{"formula": "4H-SiC", "sg": "P63mc", "case": "Si on C's site next to interstitial C, 4H polytype, charge +1, spin 1/2, on the quasi-cubic site of C, about Cs symmetry, nucleus: C with 1 C at 1.43 Å and 3 Si at 1.80 to 1.91 Å, part of the defect and with the most spin", "xc": "DD-PBE0 on HSE06 geometries", "remark": "this charge is never the stable one", "isotropic HFCC for ¹³C [MHz]": 58.6, "axial component b of the carbon-13 hyperfine tensor (A∥ = a + 2b) [MHz]": 53.4, "∫(ρ↑ − ρ↓) dV over the atom's Voronoi cell [electrons]": 0.533}
{"formula": "diamond (carbon)", "case": "(B_C + B_C) complex, charge -1, spin 1/2, about D3d symmetry, nucleus: C with 4 C at 1.53 to 1.55 Å, 2.54 Å from the atom with the most spin, mean of 12 alike", "xc": "r2SCAN on HSE06 geometries", "remark": "in a test radical the isotropic part was over 25% off the all-electron value", "isotropic HFCC for ¹³C [MHz]": 0.04, "axial component b of the carbon-13 hyperfine tensor (A∥ = a + 2b) [MHz]": 0.58}